Calculated properties

(001)-(2×1) surface of Si, clean away from the reaction site, reaction CH2CH(CH3)2* → H* + CH2C(CH3)2(g) (β-hydride elimination; the group's β H atom goes to a surface Si atom that is two bonds from its site) at the two atoms of one dimer (Si-CH2CH(CH3)2 and Si-H), 2.36 nm² cell
functional: HSE06-D3(BJ)//r²SCAN+rVV10
remark: not checked against measurements; a state with two lone dangling bonds may have a lower, spin-polarized form
activation barrier: 1.46 eV
reverse barrier (from the adsorbed products): 0.52 eV
overall barrier (largest rise from any state to a later one, desorption included): 1.91 eV

methylated amorphous SiO2 (a model of SiOCH), with 2.8 Si-CH3 and 1.4 OH per nm², carrying the product of O-H* + Ru(EtCp)2 → O-Ru(EtCp)* + EtCpH, reaction Ru(EtCp)* + H2 → RuH(EtCp)* + H* (with that H on an atom that held the fragment), 1.45 nm² cell
functional: optB88-vdW//r²SCAN+rVV10
remark: not checked against measurements; one patch of a glass that a learned potential made; the precursor's own reaction is doubtful; the slab may have a lower form
activation barrier (from the adsorbed state): 1.03 eV
transition-state energy (relative to the separated reactants): 0.61 eV
reaction energy (from the separated reactants to the adsorbed products): 0.54 eV